Simulation summary

Compound  Symmetry  System  Method  Result
BeO16S4Sc2  P-4  -  an optimally tuned hybrid  calculated electronic band gap 9.24 eV
MnO6TeTl2  P-31c  -  r²SCAN+rVV10  modulus of rigidity 28 GPa; Young's modulus 68 GPa
ClHfI  Pnma  -  HSEsol  net spin moment 0.00 μB/atom
AsCrO4  I4_1md  gap: HSE06, wavelength: 589, thickness: 500  r2SCAN  calculated Kane parameter Ep for the transition across the lowest direct bandgap 0.00 eV
B6GdZr2  P6_3/mmc  -  r2SCAN  ρ 6.81 g cm⁻³; cohesive energy Ec 6.69 eV per atom; D(EF) 0.17 per eV per atom
KN3Zr2  I4/mmm  -  PBE  ρ 4.58 g cm⁻³; energy relative to the most stable decomposition products -100 meV atom⁻¹; cohesive energy Ec 6.15 eV per atom
Ag2AsAuS4  Pmn2_1  -  r²SCAN+rVV10  ρ 5.88 g cm⁻³; energy relative to the most stable decomposition products 78 meV atom⁻¹; cohesive energy Ec 3.26 eV per atom
Ba3MnO4  P2_1  -  r²SCAN+rVV10  calculated min. direct gap 1.79 eV
Br8PaY  Cm  -  r²SCAN+rVV10  ρ 4.77 g cm⁻³; energy relative to the most stable decomposition products 36 meV atom⁻¹; cohesive energy Ec 4.06 eV per atom
CdBe4S5  I-4  -  PBE  E_f -0.94 eV per atom
Ra2LaBiO6  Fm-3m  -  HSE06  calculated electronic band gap 3.67 eV
Cl6HfNi  R-3  -  r²SCAN+U, Reuss's bound at 300 K  B_Reuss at 300 K at the r2SCAN+U level 25.4 GPa
Br5Fr3Sn  C2/c  -  r²SCAN+rVV10  net spin moment 0.00 μB/atom
KNaO  P-43m  -  HSE06  E_f -1.03 eV per atom
Ca2NPbSm  P4/mmm  -  PBE  ρ 6.28 g cm⁻³; D(EF) 0.05 per eV per atom
HScTe  P-6m2  -  r2SCAN  E_f -1.05 eV per atom